formula, method, remark, inverse interfacial capacitance density including ionic relaxation [m²/F], ΔEOT in the static (relaxed-ion) limit [Å]
cubic tantalum (110) with a tetragonal lanthanum oxyfluoride (100) overlayer, r²SCAN+rVV10, an idealized interface; this method failed its lab check, -1.2, -0.4